First-principles data

Al3Cu2La [P6/mmm, no. 191] | PET-OMat-S (machine-learned potential) | lowest optical phonon at the zone centre (negative if imaginary) 112.6 cm⁻¹
NiZrSb [P63mc, no. 186] | PET-OMat-S (machine-learned potential) | shear modulus (Hill average) 58.39 GPa | Young's modulus (Hill average) 149.5 GPa | elastic constant C11 199.0 GPa | elastic constant C12 97.45 GPa | elastic constant C13 73.88 GPa | elastic constant C33 149.9 GPa
B11 TiAg [P4/nmm], +2.4% shear strain between [100] and [001] | DFT-PBEsol | density of states within about 0.2 eV of the Fermi level 0.466 states/eV per atom | mean Fermi velocity 3.852 10⁵ m/s | energy relative to the unstrained cell 1.988 meV/atom | shear stress 1.597 GPa
TiAg4S4 [I-42m, no. 121], on the lattice of Ag4TiSe4 | DFT-HSE06 | theoretical smallest direct gap 2.710 eV
Zn3HgW2O8 [P1] | DFT-r2SCAN (remark: doubtful: the cell and its end members may not have kept one structure) | energy of mixing from Zn2WO4 and Hg2WO4 in the C2/c structure -45.40 meV/atom
Y4Hf3ZrBi4 [C2/m] | PET-OMat-S (machine-learned potential) | lowest optical phonon at the zone centre (negative if imaginary) 31.95 cm⁻¹
Mg4SeTe3 [R3m, no. 160] | DFT-PBEsol | formation energy -0.91 eV/atom
HgNa2Se2 [I4/mmm, no. 139], -0.8% biaxial strain in the (001) plane | DFT-r2SCAN | lattice constant a 4.209 Å | lattice constant c 16.39 Å | density 4.626 g/cm³ | mean distance to the nearest neighbour 2.655 Å | shortest distance from Na to its first shell of neighbours 2.990 Å | longest distance from Na to its first shell of neighbours 3.044 Å
GaAg2LuS4 [I-4, no. 82] | DFT-HSE06 | theoretical smallest direct gap 2.849 eV
AuScOSe [Cmme, no. 67] | MACE-MPA-0 (machine-learned potential) (remark: without LO-TO splitting) | highest zone-center phonon frequency 493 cm-1
KRbO2 [C2/c, no. 15], +1.5% uniaxial strain along [001] | DFT-r2SCAN | lowest optical phonon at the zone centre (negative if imaginary) 67.40 cm⁻¹
CaSc2O4 [Fd-3m] | DFT-HSE06 | mean electron effective mass 0.82 m_e
Pd5TiSb [P4/mmm, no. 123] | DFT-HSE06 (remark: without LO-TO splitting) | highest zone-center phonon frequency 229 cm-1
Ba2CaZn [Cmm2] | HISS+SOC | volume 45.4 Å³/atom
AlGaPSb [R3m, no. 160] | DFT-r2SCAN | theoretical band gap 0.69 eV
Mo5W3 [Fmmm, no. 69] | r2SCAN+SOC | density of states within about 0.2 eV of the Fermi level 0.505 states/eV per atom
AuAsTe4 [C2/m, no. 12], +0.75% uniaxial strain along [100] | DFT-HSE06 | theoretical band gap 0.00 eV
SnCdPb2Se4 [R3m, no. 160] | DFT-r2SCAN | volume 27.2 Å³/atom
Ta2Nb2AsSb3 [Pmm2] | HSEsol | volume 19.6 Å³/atom
Al2Cd [Fm-3m, no. 225] | DFT (LDA) (remark: without LO-TO splitting) | highest zone-center phonon frequency 216 cm-1
IrTaSi [F-43m, no. 216], -3% uniaxial strain along [111] | DFT-HSE06 | theoretical band gap 1.37 eV
VRb2Cl3F [Immm, no. 71], +2.4% uniaxial strain along [001] | CHGNet 0.3.0 (machine-learned potential) (remark: not the ground state; without LO-TO splitting) | highest zone-center phonon frequency 323 cm-1
IrLiCs2O6 [Fm-3m, no. 225] | MACE-MPA-0+D3(BJ) (machine-learned potential) (remark: without LO-TO splitting) | highest zone-center phonon frequency 692 cm-1
SnLi2Na2O4 [C2/m, no. 12], +3% uniaxial strain along [100] | DFT-r2SCAN | volume 12.0 Å³/atom